Computed values

We ran r2SCAN on HfO2: polar orthorhombic HfO2 with 1 C and 3 Si added, and 3 Hf removed, structure ec0b31 and found that its energy from the start is -0.22 eV.
When Si: the Si(001) surface with 4 O added, structure 59f481 is calculated with PBEsol, the energy from the start is -2.79 eV.